Calculated properties

β-SiC was studied in HSE06 (partly with r2SCAN force constants), where its highest phonon frequency ν_max equals 29.8 THz, its speed of sound of the slow TA branch averaged over all directions equals 7.40 km s⁻¹, its directionally averaged fast transverse sound velocity equals 8.66 km s⁻¹ and its angle-averaged longitudinal acoustic (LA) velocity equals 12.7 km s⁻¹. Within HSE06 (partly with r2SCAN force constants), diamond-cubic Ge in Fd-3m, No. 227 is found to have a highest phonon frequency ν_max of 9.15 THz, a speed of sound of the slow TA branch averaged over all directions of 2.93 km s⁻¹, a directionally averaged fast transverse sound velocity of 3.29 km s⁻¹ and an angle-averaged longitudinal acoustic (LA) velocity of 5.31 km s⁻¹. diamond cubic Si in Fd-3m, No. 227 was studied in PBEsol (partly with r2SCAN force constants), where its highest phonon frequency ν_max equals 15.2 THz, its speed of sound of the slow TA branch averaged over all directions equals 4.68 km s⁻¹, its directionally averaged fast transverse sound velocity equals 5.24 km s⁻¹ and its angle-averaged longitudinal acoustic (LA) velocity equals 8.72 km s⁻¹. Within PBEsol (partly with r2SCAN force constants), 3C-GaP is found to have a highest phonon frequency ν_max of 11.9 THz, a speed of sound of the slow TA branch averaged over all directions of 3.31 km s⁻¹, a directionally averaged fast transverse sound velocity of 3.79 km s⁻¹ and an angle-averaged longitudinal acoustic (LA) velocity of 6.17 km s⁻¹.